First-principles data

Compound, Space group, Case, Theory, Remark, Result, experiment
BrCsI2Sn perovskite, "P4/mmm, No. 123", -, PET-OMAD-S (machine-learned potential), -, bulk elastic modulus 18 GPa, -
indium sulfide InS, -, "two-dimensional (2D) nanosheet, 180°-twisted bilayer with S in the hollow position", PBE+D3(BJ), -, a-axis lattice constant 3.873 Å; mean nearest-neighbour distance 2.533 Å; thickness d from the bottommost to the topmost atom 13.19 Å; spacing d between monolayer centers in the bilayer 8.011 Å, -
Cu-Ni compound CuNi, "P4/mmm, No. 123", 3/3 SL, DFT-PBE, -, volume per atom 11.4 Å³ per atom, -
tantalum selenide TaSe2, -, "two-dimensional (2D) nanosheet, 180°-twisted bilayer with Se in the hollow position", LDA (VWN), -, theoretical bandgap energy 0.00 eV, -
BaBrP, "Cc, No. 9", -, SevenNet-l3i5 (machine-learned potential), doubtful: it relaxed to a cell whose proportions differ from the given one's by over 8%, volume per atom 34.0 Å³ per atom, -
platinum oxide PtO2, -, "two-dimensional (2D) nanosheet, bilayer, parallel stacking, O over O", DFT-PBE, -, IP 6.89 eV, -
Y2Au2SnGe, P3m1, 2 + 2 superlattice, DFT-PBE, -, theoretical bandgap energy 0.00 eV, -
RbKCl2, P4/mmm, 2 + 2 superlattice, DFT-PBE, -, bulk elastic modulus 18 GPa, "K0.5Rb0.5Cl (alloy, rock salt, Fm-3m): bulk modulus = 16.9 GPa (300 K, adiabatic, from single-crystal constants, resonance)"